CsTiSSe (Pmm2)
functional: LDA
DOS near E_F (about ±0.2 eV): 0.814 states/eV per atom
Fermi velocity averaged over the Fermi surface: 1.421 10⁵ m/s
electron spin polarization in an energy window around E_F: 61.00 %
maximum atom-resolved spin moment: 0.618 Bohr magnetons

ZrCo₆Ge₃Si₃ (P6̄m2)
functional: SevenNet-l3i5 (machine-learned potential)
V/N: 13 Å³/atom